First-principles data

DFT-r2SCAN predicts that substitutional palladium on the silicon site in 4H-silicon carbide (2b site, CN = 4 (C), d_avg = 1.89 Å) (remark: the spin is unsure) has a local magnetic moment on the Pd atom in charge state 0, within its PAW sphere of 0.60 Bohr magnetons, a local magnetic moment on the Pd atom in charge state -1, within its PAW sphere of 0.97 Bohr magnetons and a local magnetic moment on the Pd atom in charge state -2, within its PAW sphere of 0.71 Bohr magnetons.